Computed values

| Compound | Case | Functional | Remark | Vibrational frequency of P in the fixed host (lowest of three modes) [cm⁻¹] | Vibrational frequency of P in the fixed host (middle of three modes) [cm⁻¹] | Vibrational frequency of P in the fixed host (highest of three modes) [cm⁻¹] |
|---|---|---|---|---|---|---|
| Si-terminated TaSi2(10-12) with subsurface interstitial P | 1.0 P atoms/nm², lowest-energy site 2.15–4.3 Å below the surface | rev-vdW-DF2 | metastable, as a structure with a displaced host atom lies over 1 eV lower | 243 | 353 | 533 |
| atomic phosphorus occupying a subsurface interstice of silicon/titanium-terminated TiSi(210) | axes b < c < a, 1.0 P atoms/nm², most stable site up to 2.15 Å deep | rev-vdW-DF2 | metastable, as a structure with a displaced host atom lies over 1 eV lower | 281 | 362 | 439 |